Compound; Space group; Functional; Magnetic moment [μB/atom]
monoclinic La3YSc4O12; Pm; HSE06; 0.00